Simulation summary

| Formula | Symmetry | Theory | Result |
|---|---|---|---|
| CsAuSe3 | C2/c | r2SCAN+rVV10 | elastic constant (C46) 5.9 GPa |
| Cu5AgAu6 | Immm | DFT (r2SCAN) | plasma frequency 8.20 eV; rms Fermi velocity 11.7 ×10⁵ m/s; resistivity times mean free path 8.81 ×10⁻¹⁶ Ω m²; lowest plasma frequency 7.85 eV; highest plasma frequency 8.51 eV; resistivity times mean free path along best axis 8.15 ×10⁻¹⁶ Ω m² |